Simulation summary

## tetragonal palladium mercury arsenide Pd$_5$HgAs (P4/mmm)
DFT-r2SCAN results
a-axis length: 4.016 angstrom
lattice parameter c: 7.076 angstrom

## Ta2Nb4C3N3 (P-3m1), O substituting for N (next to 6 Ta), 1 in 12
SevenNet-l3i5 (machine-learned potential) results
substitution energy: -0.8 eV

## monoclinic barium silver bismuth telluride BaAgBiTe$_3$ (P2$_1$/m)
PET-OMat-S+D3(BJ) (machine-learned potential) results
frequency of the lowest Γ-point optical mode (negative values denote imaginary frequencies): 23.59 1/cm

## monoclinic tantalum tungsten sulfide TaW$_2$S$_6$ (Cm)
rVV10 results
volume per atom: 19 Å^3/atom

## rhombohedral hafnium tantalum niobium carbide HfTa$_2$NbC$_4$ (R3m), substitutional tungsten impurity at the hafnium site, 1 in 4
DFT-HSE06 results
DOS within ~0.4 eV of E$_F$: 0.255 states/eV per atom

## orthorhombic Cd$_2$Mg$_6$KRbP$_6$ (Fmm2)
DFT-PBEsol results
CBM effective mass: 0.39 m₀

## trigonal MoZrSeTe$_3$ (P3m1), substitutional phosphorus impurity at the tellurium site (site 3 of 3), 1 in 12
r2SCAN+SOC results
remark: doubtful: it includes the strain energy of another functional's geometry
substitution energy: 1.1 eV

## orthorhombic Pd$_4$Pt$_4$WMo$_2$Cr (Pmm2)
DFT-r2SCAN results
DOS within ~0.4 eV of E$_F$: 0.664 states/eV per atom
spin polarization near E$_F$: 13.78 %
highest spin magnetic moment among all atomic sites: 2.787 μ_B